Computed values

ordered RbO2I0.25Cl0.75 in Imm2, +2% [010] uniaxial strain | HSE06+BSE | binding energy of the lowest direct exciton: 2.122 eV
Mg2AlBiO6 in R3, biaxially strained by -0.8% in the (0001) plane | HSE06+BSE | binding energy of the lowest direct exciton: 0.539 eV | energy of the lowest bright exciton: 2.838 eV | refractive index at 589 nm with excitons: 2.167
C6H11NO5 in P1, +1.5% [010] uniaxial strain | HSE06+BSE | binding energy of the lowest direct exciton: 3.202 eV | refractive index at 589 nm with excitons: 1.654
Na2LiAg3C6 in R32 | HSE06+BSE | binding energy of the lowest direct exciton: 0.719 eV | energy of the lowest bright exciton: 3.038 eV | reflectance at 589 nm: 13.73 % | refractive index at 589 nm: 2.177
Sr2SOCl2 in C2 | HSE06+BSE | binding energy of the lowest direct exciton: 1.845 eV
C4H5BrN2O in P-1, at 3 GPa | HSE06+BSE | binding energy of the lowest direct exciton: 0.912 eV | refractive index at 589 nm with excitons: 1.966
SO3 in P21/c | HSE06+BSE | binding energy of the lowest direct exciton: 2.233 eV | energy of the lowest bright exciton: 5.807 eV | onset of strong absorption (10 per μm): 5.663 eV | reflectance at 589 nm: 6.724 % | refractive index at 589 nm: 1.700
Si2SO3 in Cc, P1-ordered, unlike-pair fraction 54% | G0W0+BSE | binding energy of the lowest direct exciton: 1.192 eV | energy of the lowest bright exciton: 6.830 eV | refractive index at 589 nm with excitons: 1.694
KCuC2N2 in R-3m | HSE06+BSE | binding energy of the lowest direct exciton: 2.328 eV | energy of the lowest bright exciton: 2.372 eV
Ba2CeSnO6 in Fm-3m | HSE06+BSE (remark: doubtful) | binding energy of the lowest direct exciton: 1.080 eV | energy of the lowest bright exciton: 3.803 eV | refractive index at 589 nm with excitons: 2.067
C2H4O2SSe in Pc, -3% uniaxial strain along [010] | HSE06+BSE | binding energy of the lowest direct exciton: 1.957 eV | refractive index at 589 nm with excitons: 1.886
CdH2F4 in Fddd | HSE06+BSE | binding energy of the lowest direct exciton: 1.273 eV | refractive index at 589 nm with excitons: 1.538